According to r2SCAN, cleavage through a sheet of interstitial F in the (100) plane of Mo (Im-3m) (2.52 F per nm² or 1 per 4 primitive cells of the plane, neutral cell, cut between atomic planes 1.58 Å apart) (remark: not checked against measurements; r2SCAN probably overstates the clean faces' magnetism) has a segregation energy per F atom from the bulk to the relaxed fracture surface (negative for an embrittler) of -5.99 eV, a relative shift of the relaxed separation work from the pure-crystal value of -35.5 % and a relaxed W<sub>sep</sub> (total for the two surfaces) of 4.39 J m-2.